First-principles data

Crystal & Space group & Functional & Result \\
\hline
TaMo$_{5}$ & C2/m, no. 12 & r2SCAN & unscreened intraband plasma energy 7.26 eV; smallest principal value of unscreened ħω_p 7.10 eV; lowest plasmon frequency 11.06 eV; plasmonic quality factor −ε$_{1}$/ε$_{2}$ at 633 nm 0.02; solar-weighted absorptance of an optically thick sample 34 %; luminous transmittance T$_{lum}$ for a 10 nm thin film 15 % \\
Y$_{6}$MgS$_{8}$ & Fm-3m, no. 225 & r2SCAN & unscreened intraband plasma energy 4.79 eV; lowest plasmon frequency 2.25 eV; above-plasmon transparency window width 0.00 eV; plasmonic quality factor −ε$_{1}$/ε$_{2}$ at 633 nm 0.85; solar-weighted absorptance of an optically thick sample 49 %; luminous transmittance T$_{lum}$ for a 10 nm thin film 85 % \\
Pd6Cu5Ge & Immm & r2SCAN & unscreened intraband plasma energy 4.96 eV; smallest principal value of unscreened ħω_p 4.84 eV; plasmonic quality factor −ε$_{1}$/ε$_{2}$ at 633 nm 0.55; solar-weighted absorptance of an optically thick sample 36 %; luminous transmittance T$_{lum}$ for a 10 nm thin film 29 %; energy width ΔE of the hyperbolic window 0.00 eV \\
RhIrZn$_{4}$Ge$_{2}$ & P-6m2, no. 187 & r2SCAN & unscreened intraband plasma energy 5.54 eV; smallest principal value of unscreened ħω_p 2.25 eV; lowest plasmon frequency 17.73 eV; solar-weighted absorptance of an optically thick sample 47 %; luminous transmittance T$_{lum}$ for a 10 nm thin film 29 %; energy width ΔE of the hyperbolic window 0.32 eV \\
Ti$_{3}$Ir$_{4}$Al & Pmma, no. 51 & r2SCAN & unscreened intraband plasma energy 3.63 eV; smallest principal value of unscreened ħω_p 2.24 eV; lowest plasmon frequency 17.85 eV; solar-weighted absorptance of an optically thick sample 44 %; luminous transmittance T$_{lum}$ for a 10 nm thin film 17 %; energy width ΔE of the hyperbolic window 0.00 eV \\
HfTi$_{2}$NbN$_{4}$ & P2/m, no. 10 & r2SCAN & unscreened intraband plasma energy 7.14 eV; smallest principal value of unscreened ħω_p 6.33 eV; lowest plasmon frequency 15.57 eV; plasmonic quality factor −ε$_{1}$/ε$_{2}$ at 633 nm 3.6; solar-weighted absorptance of an optically thick sample 19 %; luminous transmittance T$_{lum}$ for a 10 nm thin film 58 % \\
Co$_{3}$SnB & Pm-3m, no. 221 & r2SCAN & unscreened intraband plasma energy 4.30 eV; lowest plasmon frequency 16.31 eV; solar-weighted absorptance of an optically thick sample 49 %; luminous transmittance T$_{lum}$ for a 10 nm thin film 27 %; avg. Im ε$_{inter}$ for λ from 800 to 2500 nm 16 \\
BaMg$_{11}$Ag & C2/m, no. 12 & r2SCAN & unscreened intraband plasma energy 4.20 eV; smallest principal value of unscreened ħω_p 3.71 eV; lowest plasmon frequency 10.10 eV; plasmonic quality factor −ε$_{1}$/ε$_{2}$ at 633 nm 1.4; solar-weighted absorptance of an optically thick sample 20 %; luminous transmittance T$_{lum}$ for a 10 nm thin film 24 % \\
Ti4Fe3Cu & P4/mmm & r2SCAN & unscreened intraband plasma energy 4.37 eV; smallest principal value of unscreened ħω_p 3.84 eV; lowest plasmon frequency 15.40 eV; solar-weighted absorptance of an optically thick sample 44 %; luminous transmittance T$_{lum}$ for a 10 nm thin film 22 %; energy width ΔE of the hyperbolic window 0.00 eV \\
CuFeS$_{4}$ & P2/m, no. 10 & r2SCAN & unscreened intraband plasma energy 2.42 eV; smallest principal value of unscreened ħω_p 2.16 eV; solar-weighted absorptance of an optically thick sample 62 %; luminous transmittance T$_{lum}$ for a 10 nm thin film 43 %; energy width ΔE of the hyperbolic window 0.00 eV; avg. Im ε$_{inter}$ for λ from 800 to 2500 nm 13 \\
RhGa$_{2}$ & Pnma, no. 62 & r2SCAN & unscreened intraband plasma energy 4.64 eV; smallest principal value of unscreened ħω_p 3.06 eV; lowest plasmon frequency 16.62 eV; solar-weighted absorptance of an optically thick sample 49 %; luminous transmittance T$_{lum}$ for a 10 nm thin film 23 %; energy width ΔE of the hyperbolic window 0.31 eV \\
Ca$_{2}$Cu$_{7}$Zn$_{3}$ & P2/m, no. 10 & r2SCAN & unscreened intraband plasma energy 6.58 eV; smallest principal value of unscreened ħω_p 5.32 eV; lowest plasmon frequency 11.85 eV; plasmonic quality factor −ε$_{1}$/ε$_{2}$ at 633 nm 2.3; solar-weighted absorptance of an optically thick sample 20 %; luminous transmittance T$_{lum}$ for a 10 nm thin film 47 % \\
CaAlSi & P63/mmc & r2SCAN & unscreened intraband plasma energy 3.07 eV; smallest principal value of unscreened ħω_p 2.43 eV; lowest plasmon frequency 13.87 eV; solar-weighted absorptance of an optically thick sample 54 %; luminous transmittance T$_{lum}$ for a 10 nm thin film 34 %; energy width ΔE of the hyperbolic window 0.15 eV \\
LaMg$_{5}$Ag$_{4}$ & P4/mmm, no. 123 & r2SCAN & unscreened intraband plasma energy 5.65 eV; smallest principal value of unscreened ħω_p 4.13 eV; lowest plasmon frequency 8.97 eV; plasmonic quality factor −ε$_{1}$/ε$_{2}$ at 633 nm 1.0; solar-weighted absorptance of an optically thick sample 22 %; luminous transmittance T$_{lum}$ for a 10 nm thin film 23 % \\
Hf3MoZn2 & Cmmm & r2SCAN & unscreened intraband plasma energy 2.77 eV; smallest principal value of unscreened ħω_p 2.28 eV; lowest plasmon frequency 14.83 eV; solar-weighted absorptance of an optically thick sample 46 %; luminous transmittance T$_{lum}$ for a 10 nm thin film 22 %; energy width ΔE of the hyperbolic window 0.00 eV \\
La2GaAl & P4/mmm & r2SCAN & unscreened intraband plasma energy 3.38 eV; smallest principal value of unscreened ħω_p 3.22 eV; lowest plasmon frequency 12.26 eV; plasmonic quality factor −ε$_{1}$/ε$_{2}$ at 633 nm 0.18; solar-weighted absorptance of an optically thick sample 37 %; luminous transmittance T$_{lum}$ for a 10 nm thin film 17 % \\
Mg$_{2}$Ag$_{3}$Au$_{3}$ & Immm, no. 71 & r2SCAN & unscreened intraband plasma energy 7.08 eV; smallest principal value of unscreened ħω_p 6.84 eV; plasmonic quality factor −ε$_{1}$/ε$_{2}$ at 633 nm 2.7; solar-weighted absorptance of an optically thick sample 18 %; luminous transmittance T$_{lum}$ for a 10 nm thin film 42 %; energy width ΔE of the hyperbolic window 0.00 eV \\
SrLa2In3 & P4/mmm & r2SCAN & unscreened intraband plasma energy 3.42 eV; smallest principal value of unscreened ħω_p 2.92 eV; lowest plasmon frequency 10.21 eV; plasmonic quality factor −ε$_{1}$/ε$_{2}$ at 633 nm 0.33; solar-weighted absorptance of an optically thick sample 39 %; luminous transmittance T$_{lum}$ for a 10 nm thin film 24 % \\
Mg$_{2}$Pd$_{4}$BiSb & R-3m, no. 166 & r2SCAN & unscreened intraband plasma energy 5.37 eV; lowest plasmon frequency 15.44 eV; solar-weighted absorptance of an optically thick sample 43 %; luminous transmittance T$_{lum}$ for a 10 nm thin film 25 %; energy width ΔE of the hyperbolic window 0.00 eV; avg. Im ε$_{inter}$ for λ from 800 to 2500 nm 20 \\
YMgNi2 & Amm2 & r2SCAN & unscreened intraband plasma energy 3.54 eV; smallest principal value of unscreened ħω_p 2.51 eV; lowest plasmon frequency 12.29 eV; plasmonic quality factor −ε$_{1}$/ε$_{2}$ at 633 nm 0.25; solar-weighted absorptance of an optically thick sample 40 %; luminous transmittance T$_{lum}$ for a 10 nm thin film 26 % \\
Ca$_{2}$Ni$_{4}$AlP$_{3}$ & P-4m2, no. 115 & r2SCAN & unscreened intraband plasma energy 4.45 eV; smallest principal value of unscreened ħω_p 4.24 eV; lowest plasmon frequency 17.32 eV; plasmonic quality factor −ε$_{1}$/ε$_{2}$ at 633 nm 0.20; solar-weighted absorptance of an optically thick sample 44 %; luminous transmittance T$_{lum}$ for a 10 nm thin film 42 % \\
NiAg$_{2}$Zn$_{3}$ & Cmmm, no. 65 & r2SCAN & unscreened intraband plasma energy 7.56 eV; smallest principal value of unscreened ħω_p 7.40 eV; lowest plasmon frequency 11.21 eV; plasmonic quality factor −ε$_{1}$/ε$_{2}$ at 633 nm 0.96; solar-weighted absorptance of an optically thick sample 27 %; luminous transmittance T$_{lum}$ for a 10 nm thin film 40 % \\
Ba$_{3}$Cu$_{4}$P$_{4}$ & P-3m1, no. 164 & r2SCAN & unscreened intraband plasma energy 2.51 eV; smallest principal value of unscreened ħω_p 0.23 eV; lowest plasmon frequency 12.04 eV; solar-weighted absorptance of an optically thick sample 62 %; luminous transmittance T$_{lum}$ for a 10 nm thin film 50 %; energy width ΔE of the hyperbolic window 0.20 eV \\
ordered Hf$_{0.5}$Ti$_{0.5}$Fe & P4/mmm, no. 123 & r2SCAN & unscreened intraband plasma energy 3.37 eV; lowest plasmon frequency 16.38 eV; solar-weighted absorptance of an optically thick sample 46 %; luminous transmittance T$_{lum}$ for a 10 nm thin film 13 %; energy width ΔE of the hyperbolic window 0.00 eV; avg. Im ε$_{inter}$ for λ from 800 to 2500 nm 21 \\
YSc4Ga5 & P4/mmm & r2SCAN & unscreened intraband plasma energy 3.58 eV; smallest principal value of unscreened ħω_p 2.97 eV; lowest plasmon frequency 14.22 eV; plasmonic quality factor −ε$_{1}$/ε$_{2}$ at 633 nm 0.04; solar-weighted absorptance of an optically thick sample 41 %; luminous transmittance T$_{lum}$ for a 10 nm thin film 18 % \\
AgTe$_{2}$Se & I4mm, no. 107 & r2SCAN+rVV10 & unscreened intraband plasma energy 5.52 eV; smallest principal value of unscreened ħω_p 2.74 eV; lowest plasmon frequency 16.49 eV; plasmonic quality factor −ε$_{1}$/ε$_{2}$ at 633 nm 0.26; solar-weighted absorptance of an optically thick sample 23 %; luminous transmittance T$_{lum}$ for a 10 nm thin film 16 % \\
SrAu$_{2}$Ge$_{2}$ & I4/mmm, no. 139 & r2SCAN & unscreened intraband plasma energy 5.79 eV; smallest principal value of unscreened ħω_p 5.17 eV; lowest plasmon frequency 13.95 eV; solar-weighted absorptance of an optically thick sample 43 %; luminous transmittance T$_{lum}$ for a 10 nm thin film 29 %; energy width ΔE of the hyperbolic window 0.00 eV \\
Ti$_{3}$VN & Pm-3m, no. 221 & r2SCAN & unscreened intraband plasma energy 3.21 eV; lowest plasmon frequency 14.11 eV; solar-weighted absorptance of an optically thick sample 45 %; luminous transmittance T$_{lum}$ for a 10 nm thin film 24 %; avg. Im ε$_{inter}$ for λ from 800 to 2500 nm 37 \\
CaAu6Sn2 & P4/mmm & r2SCAN & unscreened intraband plasma energy 5.20 eV; smallest principal value of unscreened ħω_p 4.53 eV; lowest plasmon frequency 10.22 eV; plasmonic quality factor −ε$_{1}$/ε$_{2}$ at 633 nm 0.07; solar-weighted absorptance of an optically thick sample 34 %; luminous transmittance T$_{lum}$ for a 10 nm thin film 20 % \\
PtAgSb & F-43m, no. 216 & r2SCAN & unscreened intraband plasma energy 6.82 eV; lowest plasmon frequency 13.10 eV; plasmonic quality factor −ε$_{1}$/ε$_{2}$ at 633 nm 1.8; solar-weighted absorptance of an optically thick sample 32 %; luminous transmittance T$_{lum}$ for a 10 nm thin film 62 %; avg. Im ε$_{inter}$ for λ from 800 to 2500 nm 24 \\
CaNiCu & Cm, no. 8 & r2SCAN & unscreened intraband plasma energy 3.61 eV; smallest principal value of unscreened ħω_p 2.95 eV; lowest plasmon frequency 8.07 eV; plasmonic quality factor −ε$_{1}$/ε$_{2}$ at 633 nm 0.34; solar-weighted absorptance of an optically thick sample 41 %; luminous transmittance T$_{lum}$ for a 10 nm thin film 32 % \\
CaAg$_{6}$Ge$_{2}$ & P4/mmm, no. 123 & r2SCAN & unscreened intraband plasma energy 5.47 eV; smallest principal value of unscreened ħω_p 5.35 eV; lowest plasmon frequency 10.39 eV; plasmonic quality factor −ε$_{1}$/ε$_{2}$ at 633 nm 0.60; solar-weighted absorptance of an optically thick sample 34 %; luminous transmittance T$_{lum}$ for a 10 nm thin film 29 % \\